{"compound": "(0001)-oriented α-Al2O3 with its surface hydroxylated to 15.3 bridging OH per nm²", "system": "Al atom (bonded to 2 C and Cl, and to O of the surface) of intact adsorbed AlMe2Cl, coverage 0.73 per nm²", "method": "HSE06 ΔSCF on r2SCAN+rVV10 geometries", "remark": "its lab check passed, but had no case like this; its calibration, in a metal, may not carry over", "core-level Al 2p3/2 binding energy (from the vacuum level of the adsorbate-free surface, calibrated to one measured line) [eV]": 77.47}